First-principles data

Formula; Space group; Functional; Result
LaNiCu2; P-1; r²SCAN; "states at the Fermi level per eV per atom of its element (La 5d) 0.75; states at the Fermi level per eV per atom of its element (La 4f) 0.086; states at the Fermi level per eV per atom of its element (Ni 3d) 0.48; states at the Fermi level per eV per atom of its element (Cu 3d) 0.089"
Ni4YGe2; P42/mnm, no. 136; r²SCAN; "states at the Fermi level per eV per atom of its element (Y 4d) 0.73; states at the Fermi level per eV per atom of its element (Ni 3d) 0.90; states at the Fermi level per eV per atom of its element (Ge 4s) 0.031; states at the Fermi level per eV per atom of its element (Ge 4p) 0.53"